Compound & Symmetry & Case & Method & Lowest zone-center optical phonon frequency (negative if imaginary) [cm-1] \\
\hline
rhombohedral Cu1 Ga3 Zr2 & R-3m & - & PET-OMat-S (machine-learned potential) & 85.59 \\
trigonal Cs2 I6 Na1 V1 & P-3m1 & - & MACE-MPA-0 (machine-learned potential) & 22.62 \\
rhombohedral S7 Sn2 Zn5 & R3m & - & PET-OMAD-S (machine-learned potential) & -33.93 \\
orthorhombic Co1 Fe3 Ni4 Pt4 & Pmm2 & - & PET-OMat-S (machine-learned potential) & 72.65 \\
C20H14N2S6 & P21/c & at 1.5 GPa & PET-MAD-S 1.6+D3(BJ) (machine-learned potential) & 40.14 \\
rhombohedral Co4 Ga3 Sn1 & R-3m & - & MACE-MPA-0 (machine-learned potential) & 93.68 \\
trigonal Bi2 Cs1 K1 Zn2 & P-3m1 & - & PET-OMat-S (machine-learned potential) & 25.26 \\
tetragonal Hf4 In1 Pt4 Sb2 Tl1 & I-4 & - & PET-OMat-S (machine-learned potential) & 78.83 \\
tetragonal Sn1 Zr2 & P4/nmm & - & PET-MAD-S 1.6 (machine-learned potential) & 73.25 \\
HfZrCo4 & F-43m & - & SevenNet-l3i5 (machine-learned potential) & 102.9 \\
cubic Pd1 Pt7 & Fm-3m & - & GFN1-xTB (tight binding) & 81.07 \\
tetragonal H5 In1 Na2 & P4/mmm & - & r2SCAN & -426.9 \\
CsPbSiO3F & P-6m2 & - & SevenNet-0+D3(BJ) (machine-learned potential) & -172.4 \\
WCu2Al & P4/mmm & - & r2SCAN & 130.9 \\
Hf5Ga4 & P63/mcm & - & HSE06 & 24.37 \\
triclinic C15H10O2 & P-1 & - & HSE06+D3(BJ) & 36.08 \\